Computed values

Task: estimate the HSE06-D3//r2SCAN+rVV10 result for acetylacetone (enol) adsorbed on amorphous SiO2 with 4.1 F per nm² (not dissociated, surface concentration 0.69E14 cm-2) (remark: not checked against measurements; one small patch, and a learned potential made the glass; the surface is metastable, as it has a lower form).
Answer: electronic adsorption energy ΔE_ads, exothermic negative -0.81 eV

Task: estimate the r2SCAN+rVV10 result for one O2 molecule on free-standing graphene with a six-atom hole (one ring) whose 6 rim atoms are replaced by N (dissociated and chemisorbed) (remark: one such state, which may not be the lowest).
Answer: centre-of-mass height above the mid-plane of the sheet 0.00 Å, lateral center-of-mass offset from the defect center 1.55 Å, Bader charge of the molecule's atoms together -0.88 e, shortest contact distance d_min from O in the molecule to N in the sheet 1.26 Å, O-O distance between the molecule's formerly bonded atoms 2.397 Å and displacement of the most displaced sheet atom 0.37 Å